Computed values

According to HSE06 on r2SCAN+rVV10 geometries, Al-substituted polar orthorhombic ZrO2 with Al on 6.25% of cation sites and 1.56% of the O sites vacant to compensate it (coherent with the (001) plane of the polar phase at -1% biaxial strain, in its own most stable orientation, one SQS supercell (Zr30Al2O63)) (remark: not checked against measurements) has a theoretical band gap (counting any defect levels) of 5.19 eV. At the HSE06 on r2SCAN+rVV10 geometries level, cation-codoped polar orthorhombic HfO2 containing Y (6.25% of cation sites) and Ta (6.25% of cation sites) (no applied stress, one quasirandom Hf28Y2Ta2O64 supercell, lowest-energy route found for polarity inversion of 32 f.u., path unconstrained) shows a theoretical band gap (at the transition state) of 5.28 eV. According to HSE06 on r2SCAN+rVV10 geometries, La-substituted wurtzite AlN (8.33% cation-site substitution) ((0001) growth plane, +3% biaxial strain, disorder represented by a single quasi-random Al44La4N48 supercell) (remark: this method missed its lab check) has a theoretical band gap (counting any defect levels) of 4.10 eV. According to HSE06 on r2SCAN+rVV10 geometries, tetragonal (P42/nmc) Hf0.5Zr0.5O2 with Gd on 6.25% of the cation sites, Si on 3.12% of the cation sites and compensating vacancies on 1.56% of the O sites (stress-free, one quasi-random Zr15Hf14Gd2SiO63 cell) (remark: not checked against measurements; 4f levels left out) has a theoretical band gap (counting any defect levels) of 5.76 eV. According to HSE06 on r2SCAN+rVV10 geometries, a parallel bilayer of MoSe2 in AbA BcB stacking (under a vertical pressure of 8 GPa, sites lettered from the bottom, anions in capitals) (remark: not checked against measurements) has a theoretical band gap of 1.05 eV. According to HSE, monoclinic (P21/c) HfO2 with Y on 3.12% of the cation sites and Ta on 3.12% of the cation sites (stress-free, one quasi-random Hf30YTaO64 cell) (remark: not checked against measurements) has a theoretical band gap (counting any defect levels) of 5.25 eV. At the HSE06 on r2SCAN+rVV10 geometries level, the AbbA BccB stacking configuration of a parallel InSe bilayer (anion sites in capitals, lowest plane first, at a biaxial strain of -1%) (remark: not checked against measurements) shows a theoretical band gap of 2.06 eV. At the HSE06 on r2SCAN+rVV10 geometries level, monoclinic (P21/c) Hf0.5Zr0.5O2 with Sn on 6.25% of the cation sites (clamped to the polar phase's (001) plane at +2% biaxial strain, in its own lowest orientation, one quasi-random Hf15Zr15Sn2O64 cell) (remark: not checked against measurements) shows a theoretical band gap (counting any defect levels) of 5.21 eV. At the HSE06 on r2SCAN+rVV10 geometries level, layered hexagonal GaN (layers constrained to be planar) with 33.3% of the cations replaced by Sc atoms that fill adjacent basal planes one after another (fully relaxed Ga32Sc16N48 supercell) (remark: this method missed its lab check) shows a theoretical band gap (counting any defect levels) of 2.78 eV. According to HSE06 on r2SCAN+rVV10 geometries, the 180° domain wall on (11-20) in wurtzite CdS (the armchair inversion boundary, at +3% biaxial strain across the polar axis) (remark: not checked against measurements; small changes of the gap are unreliable) has a theoretical band gap (of a single domain, on the supercell's k-mesh) of 2.05 eV, a theoretical band gap (with the walls, on the supercell's k-mesh) of 2.05 eV, a valence band edge relative to a single domain's of 0.02 eV and a conduction band edge relative to a single domain's of 0.02 eV. At the DFT-LDA level, polar orthorhombic (Pca21) HfO2 with In on 6.25% of the cation sites and compensating vacancies on 1.56% of the O sites ((001) film at +2% biaxial strain, one quasi-random Hf30In2O63 cell) (remark: not checked against measurements) shows a theoretical band gap (counting any defect levels) of 3.44 eV. At the HSE06 on r2SCAN+rVV10 geometries level, the 180° domain wall on (010) in polar orthorhombic (Pca21) ZrO2 (with the tetragonal pattern reversed and the polar layers shifted by half a cell, strained across the polar axis by 0% along a and -3% along b) (remark: not checked against measurements) shows a theoretical band gap (of a single domain, on the supercell's k-mesh) of 5.45 eV, a theoretical band gap (with the walls, on the supercell's k-mesh) of 5.29 eV, a valence band edge relative to a single domain's of 0.13 eV and a conduction band edge relative to a single domain's of -0.03 eV. According to r²SCAN, m-HfO2 (space group P21/c) with substitutional Al at 12.5% and Ti at 6.25% of cation sites plus charge-compensating vacancies at 3.12% of O sites (stress-free, Hf26Al4Ti2O62 SQS supercell, one configuration) (remark: not checked against measurements) has a theoretical band gap (counting any defect levels) of 3.30 eV. At the HSE06 on r2SCAN+rVV10 geometries level, La-substituted wurtzite Al0.83Sc0.17N (4.17% cation-site substitution) (no applied stress, one quasirandom Al38Sc8La2N48 supercell, lowest-energy route found for polarity inversion of 48 f.u., path unconstrained) shows a theoretical band gap (at the transition state) of 4.21 eV. At the HSE06 on r2SCAN+rVV10 geometries level, rutile TiO2 with 1 Al for Ti and 1 interstitial H in 8 formula units (lowest arrangement found, (110) film at +2% biaxial strain, space group P1) (remark: not checked against measurements) shows a theoretical band gap of 3.73 eV. According to HSE06 on r2SCAN+rVV10 geometries, perovskite-type SrZrO3 in which calcium replaces 2 of the strontium atoms in 8 formula units (SG P21/m, 1 SQS cell, unstressed) (remark: not checked against measurements) has a theoretical band gap of 5.43 eV. According to HSE06 on r2SCAN+rVV10 geometries, polar orthorhombic (Pca21) HfO2 with Sr on 6.25% of the cation sites and compensating vacancies on 3.12% of the O sites, with the dopants filling adjacent cation planes in turn, normal to the polar phase's b axis (stress-free, Hf30Sr2O62 cell, uniform polarization reversal with oxygen crossing the cation planes, through Pbcm) has a theoretical band gap (at the transition state) of 4.19 eV. According to r2SCAN+rVV10, antipolar orthorhombic (Pbca) HfO2 with Mg on 3.12% of the cation sites and compensating vacancies on 1.56% of the O sites (clamped to the polar phase's (111) plane at +3% biaxial strain, in its own lowest orientation, one quasi-random Hf31MgO63 cell) (remark: not checked against measurements) has a theoretical band gap (counting any defect levels) of 4.44 eV. At the HSE06 on r2SCAN+rVV10 geometries level, m-HfO2 (space group P21/c) with substitutional Y at 12.5% and Ce at 6.25% of cation sites plus charge-compensating vacancies at 3.12% of O sites (stress-free, Hf26Y4Ce2O62 SQS supercell, one configuration) (remark: not checked against measurements) shows a theoretical band gap (counting any defect levels) of 3.72 eV. According to HSE, zinc- and tungsten-codoped wurtzite GaN, with 25% and 8.33% of cation sites occupied, respectively (stress-free, Ga32Zn12W4N48 SQS supercell, one configuration) (remark: this method missed its lab check) has a theoretical band gap (counting any defect levels) of 1.39 eV. At the r2SCAN+rVV10 level, polar orthorhombic (Pca21) Hf0.5Zr0.5O2 with Sm on 18.8% of the cation sites and compensating vacancies on 4.69% of the O sites (stress-free, one quasi-random Hf13Zr13Sm6O61 cell) (remark: not checked against measurements; the polar phase is strongly distorted; a more distorted form of the stress-free polar phase is lower; 4f levels left out) shows a theoretical band gap (counting any defect levels) of 4.22 eV. According to r²SCAN, polar orthorhombic (Pca21) ZrO2 with Gd on 6.25% of the cation sites, Sc on 6.25% of the cation sites and compensating vacancies on 3.12% of the O sites (stress-free, one quasi-random Zr28Gd2Sc2O62 cell) (remark: not checked against measurements; a more distorted form of the stress-free polar phase is lower; 4f levels left out) has a theoretical band gap (counting any defect levels) of 3.98 eV. At the HSE06 on r2SCAN+rVV10 geometries level, an antiparallel bilayer of PtSe2 in AbC AcB stacking (at -4% biaxial strain, sites lettered from the bottom, anions in capitals) (remark: not checked against measurements) shows a theoretical band gap of 1.30 eV. At the r2SCAN+rVV10 level, TiO2 anatase ((001)-oriented film under -0.5% biaxial strain, space group I41/amd) (remark: not checked against measurements) shows a theoretical band gap of 2.59 eV.